{"compound": "O_i in a-InGaZnO4 (quench rate 270 K/ps)", "system": "at a site where it rests at charge 0 as a peroxide ion, with O bonded to Ga at 1.98 Å, Ga at 2.12 Å, and O bonded to In at 2.09 Å, In at 2.22 Å", "method": "HSE06 (relaxed in HSE06)", "remark": "a learned potential made the glass; not checked against measurements, and a related check on crystals missed; one site in one model; a lower form of another sort isn't counted", "effective electron correlation energy (U) [eV]": -1.03}